With r²SCAN+rVV10, we obtain for a slab model of the orthorhombic Pca21 ZrO2 (101) surface (free-standing, 16 cation layers) (bulk polarization along c, pristine surfaces, named by the polarization of the unrelaxed slab) (remark: this method missed its lab check; the film left that phase as it relaxed, and what it became depends on the search) a Δd_1,2/d_bulk (cation layers counted from the positive-polarization face) of -18.0 %, a Δd_2,3/d_bulk (cation layers counted from the positive-polarization face) of 12.0 %, a Δd_3,4/d_bulk (cation layers counted from the positive-polarization face) of -3.8 %, a Δd_4,5/d_bulk (cation layers counted from the positive-polarization face) of 0.4 %, a Δd_5,6/d_bulk (cation layers counted from the positive-polarization face) of -1.2 % and a Δd_6,7/d_bulk (cation layers counted from the positive-polarization face) of -0.8 %.
Calculations on an unsupported (001) nanosheet comprising 6 cationic layers of m-HfO2 (P21/c) (H2O coverage of 2 per 26 Å² on each side) with r²SCAN+rVV10 (remark: not checked against measurements) yield an expansion (+) or contraction (−) of the 1–2 cation layer spacing relative to bulk (numbering starts at the outermost layer, both faces averaged) of 1.0 %, an expansion (+) or contraction (−) of the 2–3 cation layer spacing relative to bulk (numbering starts at the outermost layer, both faces averaged) of 0.0 % and an expansion (+) or contraction (−) of the 3–4 cation layer spacing relative to bulk (numbering starts at the outermost layer, both faces averaged) of 0.1 %.
Calculations on a slab model of the orthorhombic Pca21 Hf0.5Zr0.5O2 (111) surface (free-standing, 3 cation layers) (polar axis: c, ordering: alternate Hf and Zr planes, adsorbates: none) with r²SCAN+rVV10 (remark: this method missed its lab check) yield a Δd_1,2/d_bulk (cation layers counted from the positive-polarization face) of -1.0 % and a Δd_2,3/d_bulk (cation layers counted from the positive-polarization face) of 0.1 %.